bixbyite In2O3, F_i–F_O center, charge +1, spin 1/2, about C1 symmetry, nucleus: In with 6 O at 2.08 to 2.26 Å, 2.16 Å from the atom with the most spin
functional: PBEsol on HSE06 geometries
remark: the isotropic part lacks core polarization
indium-115 isotropic HFC constant: -98.1 MHz
b(¹¹⁵In) (A∥ = a + 2b): -1.64 MHz

Bi3Sr4 (I-43d), r2SCAN-optimized geometry
functional: r2SCAN + Boltzmann transport with a constant mean free path
remark: not checked against measurements; without dispersion, so weakly bound layers or chains may lie too far apart
transverse orbital magnetoresistance ratio averaged over three axes for field times mean free path of 100 T nm: 0.72 %
transverse orbital magnetoresistance ratio averaged over three axes for field times mean free path of 1000 T nm: 12 %
orbital contribution to the longitudinal magnetoresistance at Bλ = 100 T nm, averaged over x, y and z: 0.71 %
orbital contribution to the longitudinal magnetoresistance at Bλ = 1000 T nm, averaged over x, y and z: 7.1 %